Simulation summary

Within r2SCAN+D3(BJ), TeSe2 (C2) (+1.6% uniaxial strain along [010], other dimensions held) (remark: without LO-TO splitting) is found to have a top optical phonon of 198 cm⁻¹.

Within DFT (PBEsol), K2SeS (P63mc) (+4.5% biaxial strain in the (0001) plane) (remark: without LO-TO splitting) is found to have a top optical phonon of 357 cm⁻¹.

Within MACE-MPA-0 (machine-learned potential), As1 Mo1 Ni1 (No. 189) (remark: without LO-TO splitting) is found to have a top optical phonon of 264 cm⁻¹.

Within DFT (PBEsol), Ge1 Hf1 Nb1 Ti1 (No. 99) (remark: without LO-TO splitting) is found to have a top optical phonon of 252 cm⁻¹.